Simulation summary

crystal  symmetry  system  experiment  method  remark  result
α-cristobalite SiO2(101) surface with 4.9 single silanol groups per nm²  -  C atom (in C2H3Cl2HfO2; bonded to 2 O and C) of the adsorbed product of the step O-HfCl3* + AcOH → O-HfCl2(OAc)* + HCl (earlier: HfCl4 binds at O-H and loses Cl as HCl), surface coverage 0.61 nm⁻²  -  r2SCAN ΔSCF on r2SCAN+rVV10 geometries  not checked against measurements; the product may have lower forms  C 1s chemical shift in the initial-state approximation, referenced to carbon bonded to 2 O and one C in the free AcOH molecule 1.09 eV
a free-standing (0001) film of 7 cation layers cut from wurtzite (P63mc) ZnO  -  2×2 cell, with 2 × (OH⁻ added on the positive face and H⁺ added on the negative face), doped with 1 In for Zn and 1 N for O per 36 Å² cell, dopants in the outermost cation layer at the polarization's negative face  -  PBEsol on r2SCAN+rVV10 geometries  not checked against measurements  solution energy (taking up bixbyite In2O3 and NH3 and giving off wurtzite ZnO and H2O) 0.923 eV per In
3-atom tantalum cluster on the bare (110) surface of rutile TiO2  -  most stable structure located, not reacted with the substrate  -  r2SCAN+rVV10  this method missed its lab check; rests on an intact structure that is metastable against reacting with the surface; depends on the slab's thickness  Eb = [n E_adatom/slab − E_cluster/slab − (n − 1) E_slab]/n 0.74 eV; reaction energy for cluster(N) → cluster(N−1) + isolated adatom, all adsorbed 0.47 eV; energy per atom above the bulk-metal reference 2.06 eV; per-atom atomisation energy of the adsorbed cluster into gas-phase atoms, leaving the clean slab 6.24 eV
F interstitial near the amorphous Al2O3/amorphous InGaZn4O7 interface  -  in amorphous InGaZn4O7, 7.0 Å from interface 1, coordinated by 1 In and 1 Zn in charge state +1 and by 1 In and 1 Zn in charge state -1  -  TASK  one site in one model; involves a charge at which the stack's own anions bond to each other; the same calculation in HSE06 missed its lab check  effective correlation energy U for defect charge q = 0 -0.17 eV
reaction of aqueous NH2O⁻ with Si(OSiH3)2(SiH3)-H (a cluster model of the native oxide on silicon) that breaks the Si-H bond  -  associative attack at 1 molar etchant, with 3 more water molecules included explicitly  -  LC-ωPBE-D3(BJ)/SMD//B3LYP-D4  this method missed its lab check; the change with temperature is unreliable  log10 of the pseudo-first-order Eyring rate constant per bond in s⁻¹ at 80 °C and 1 mol/L etchant 5.6
activated complex in the gas-phase protolytic reaction between SiCl3CH3 and HCl that yields SiCl4 and CH4  -  singlet PES  -  ωB97X-D3(BJ)  -  breaking silicon–carbon bond distance 2.09 Å; Mayer bond index of the breaking Si···C bond 0.69; breaking hydrogen–chlorine bond distance 1.69 Å; Mayer bond index of the breaking H···Cl bond 0.34; forming Si–Cl bond length 2.45 Å; Mayer bond order between the bond-forming Si and Cl atoms 0.63
Mg/W co-substituted HfO2 (monoclinic, P21/c) with cation fractions of 3.12% and 3.12%, respectively  -  no applied stress, one SQS realization with cell contents Hf30MgWO64  -  GGA-PBEsol  -  orientationally averaged static dielectric constant, clamped cell 18.8; ε_min^S (static, smallest principal value) 15.4; intermediate principal value of the clamped static dielectric tensor 19.5; largest principal static dielectric constant at fixed strain 21.6
non-crystalline HfAl2O5  -  one N2 molecule, most stable location in one simulation box, center-to-nearest-atom distance in undisturbed glass: 0.67 Å, shortest contact: N···Al 2.02 Å  -  PBE0-D3(BJ) on r2SCAN+rVV10 geometries  not checked against measurements; a learned potential made the glass; bonds of the glass change; for the intact gas, which may also react with the glass  solution energy E_sol (gas-phase reference, negative = bound) 0.82 eV
H2O on N(CH3)2/Mo(321) at a precoverage of 3.6 N(CH3)2/nm²  -  1.11 nm² surface supercell  -  r2SCAN+rVV10//rev-vdW-DF2  the same calculation in rev-vdW-DF2 missed its lab check on clean surfaces  surface binding energy of the adsorbate, Eb (negative if bound) -0.63 eV; adsorption energy difference from the bare surface (positive if weaker) 0.35 eV
the aqueous equilibrium [Au(C2HO4)(H2O)] ⇌ [Au(C2O4)(H2O)]⁻ + H⁺  -  ligand, in any protonation state: oxalate  -  ωB97M-V/C-PCM//B3LYP-D4 with no outer waters and a literature proton hydration energy  the same calculation in ωB97M-V/SMD missed its lab check  acid dissociation exponent at 25 °C 4.8
antipolar Pbca phase of ZrO2 with Ca and Mo substituted on 6.25% and 6.25% of the cation sites, respectively  -  no applied stress, one SQS realization with cell contents Zr28Ca2Mo2O64  -  r2SCAN+rVV10  not checked against measurements  relative energy (polar Pca2_1 phase = 0) -10.2 meV per formula unit
4H-SiC  -  vacancy–O defect pair (v_Si–O_i), at the k site of the Si sublattice, magnetization 1 μB (charge state -1) and 0 μB (charge state -2), metastable geometry in charge state -1  -  HISS + one-dimensional multiphonon theory with HSE06 coupling  the same atoms are lower as another defect; such values missed their lab check badly, and real capture can be far faster  direct multiphonon electron capture cross-section at 300 K, charge state -1 4.1e-17 cm²
the aqueous conversion of [V(C5H7O2)(H2O)4]²⁺ (octahedral, triplet, ligand bound by 2 carbonyl O) to [V(C5H7O2)(H2O)5]²⁺ (capped octahedral, triplet, ligand bound by 2 carbonyl O)  -  balanced by liquid water; ligand, in any protonation state: acetylacetonate  -  ωB97M-V/SMD//B3LYP-D4 with no outer waters  not checked against measurements  standard ΔG at 25 °C 31.6 kJ/mol
bare tetragonal SrTiO3(001), SrO-ended  -  ordered monolayer of the phosphonic acid C18H39O3P (R-PO(OH)2 → RPO3H* + H*, R = octadecyl, H* on a surface anion), grafting density 3.3 molecules/nm², 1 per simulation cell  -  optB88-vdW on rev-vdW-DF2 geometries  not checked against measurements; protons moved, so the layer isn't quite the equation's product; includes a rearrangement of the surface  grafting energy per molecule from the vapour onto the ungrafted surface (favourable when negative) -5.39 eV
β-Ga2O3  C2/m, monoclinic  S–vacancy defect pair (S_O–v_O), charge +1, spin 1/2, on the O site with 3 Ga at a mean 1.91 Å and the O site with 3 Ga at a mean 1.91 Å, about C1 symmetry, nucleus: O with 4 Ga at 1.92 to 2.08 Å, 4.23 Å from the atom with the most spin  -  PBEsol on HSE06 geometries  this charge is never the stable one  isotropic hyperfine interaction with the oxygen-17 nucleus -34.0 MHz; A_dip(¹⁷O) (A∥ = A_iso + 2A_dip) -3.07 MHz; e²qQ/h for ¹⁷O -2.57 MHz; N↑ − N↓ in the atom's Voronoi cell 0.025 electrons
alpha-Al2O3  R-3c  Na on Al's site, net spin 1 μB at charge -1 and 0 μB at charge -2  -  r2SCAN meta-GGA  less sure for a partly filled level; from an extrapolated curve; such barriers missed their lab check, and real ones can be far lower  classical barrier to hole trapping by the defect in charge state -2, from configuration-coordinate curves 0.07 eV
MgO  -  C substitutional on O, μ_tot(q = +2) = 2 μB, μ_tot(q = +1) = 3 μB  -  HISS  one charge is never the lowest (negative U); a lower electronic state was found; the carrier changes its orbital on the way; one vibration describes it poorly; from an extrapolated curve; such barriers missed their lab check, and real ones can be far lower  ΔEb for electron capture, q = +2 (classical, from potential energy curves along the configuration coordinate) 0.04 eV; Eb (Marcus), electron capture, q = +2 0.20 eV; classical barrier to hole trapping by the defect in charge state +1, from configuration-coordinate curves 0.49 eV; Marcus barrier for hole capture in charge state +1 0.35 eV
bare Ni(111)  -  ordered monolayer of C6H6O (R-OH → RO* + ½ H2, R = phenyl), 4.81 molecules per nm², 2 per cell  -  rev-vdW-DF2  this kind of calculation missed its lab check  ML thickness (top atom of uncoated substrate to top atom of film, leaving out H) 5.5 Å
amorphous indium-zinc oxide (1:1 In:Zn)  -  11 O atoms (those within 4 Å of the defect) at an O vacancy holding one H (charge +1; as H on metal; the missing O was bonded to 1 In and 2 Zn; nearest metals Zn at 1.8 Å, In at 2.1 Å, Zn at 2.4 Å, Zn at 3.4 Å and Zn at 3.5 Å)  -  r2SCAN meta-GGA  not checked against measurements; a learned potential made the glass; the structure isn't a minimum in HSE06; without the cell's charged background, about 0.2 eV higher per unit of positive charge  mean initial-state chemical shift in O 1s binding energy with respect to the same sites in the defect-free host 0.16 eV
amorphous indium-gallium oxide (1:1 In:Ga)  -  Ga atom (bonded to 5 O; to 4 O without the defect; 2.28 Å from the defect) at an O vacancy (charge +2; the missing O was bonded to 1 In and 2 Ga; nearest metals Ga at 1.8 Å, Ga at 2.3 Å, In at 2.5 Å, In at 3.1 Å and In at 3.4 Å)  -  r2SCAN meta-GGA  such values missed their lab check; a learned potential made the glass  NQCC C_Q for Ga-71 -19.2 MHz; asymmetry parameter of the nuclear quadrupole interaction 0.67
Ru(10-10) whose terrace holds 4.4 F atoms per nm²  -  etch step *RuO + *F → RuOF(g) (the Ru is an adatom, and takes F from the terrace), surface unit cell of 0.92 nm²  -  RPBE//r2SCAN+rVV10  not checked against measurements; its electronic state is in doubt; r2SCAN+rVV10's magnetism here may be an artefact; the open-shell product is less sure  E_rxn to the isolated products 4.01 eV; desorption energy of the product molecule 3.91 eV; desorption energy of the gas-phase product from its most stable adsorbed configuration found 4.60 eV
ZnO (space group P63mc) doped with 2.6×10²¹ cm⁻³ Ge (6.25% of the Zn sublattice)  -  periodic charge-neutral dopants, lattice of the undoped crystal from r2SCAN, site point group m, no spin-orbit coupling  -  HSE06 on r2SCAN geometries  not checked against measurements  calculated mean in-gap impurity-band position ⟨EIB⟩ − E_VBM 1.27 eV; calculated minimum energy E_min of the impurity-derived gap states (vs. VBM) 0.74 eV; calculated upper edge of the in-gap impurity band relative to the VBM 1.41 eV; fractional occupation of the impurity band in the band gap 100 %; fraction of the in-gap impurity band localized on Ge 30 %; combined contribution of the sites adjacent to the Ge dopant to the in-gap defect band 50 %
ZrN(110)  Fm-3m, cubic  optimized 1×1 slab, 16.2 Å thick, cut between layers with spacing d = 1.62 Å, Zr + N termination at both top and bottom  ZrN (Fm-3m): work function = 3.9 eV  r2SCAN meta-GGA  r2SCAN probably overstates the clean faces' magnetism  electron work function 3.58 eV
ordered AlSb0.125As0.875  F-43m, cubic  La substitutional on Al, ordered-alloy host, Wyckoff position 16e, coordinated by 4 As atoms (mean bond length 2.48 Å), growth limit most favourable to the defect, Δμ(La) = -2.5 eV, Δμ(Al) = 0 eV vs. the elemental phases  -  r2SCAN with HSE06 band edges  a lower state may be missing; not converged with the cell's size; the defect may not keep this charge in a larger cell; not checked against measurements  defect formation energy of the +1 charge state for EF at the valence band edge 2.44 eV